{"formula": "F_S–V_S complex with the vacancy across the layer in free-standing monolayer 2H-MoS2", "xc": "rev-vdW-DF2", "remark": "not checked against measurements", "neutral-defect formation energy versus F2(g) and α-S [eV]": 2.13}
{"formula": "Nb on W's site in free-standing monolayer 2H-WSe2", "xc": "r²SCAN+rVV10", "remark": "depends on the cell's size; a carrier spreads over the cell; not checked against measurements", "charge-neutral formation energy with respect to bcc niobium and bcc tungsten [eV]": -0.96}
{"formula": "As on S's site in free-standing monolayer 2H-WS2", "xc": "rev-vdW-DF2", "remark": "a lower bound, as the guest's own compounds aren't counted; not checked against measurements", "E_f(q = 0), W-rich, μ_As = μ(solid As) [eV]": 1.03, "E_f(q = 0), S-rich, μ_As = μ(solid As) [eV]": 2.27}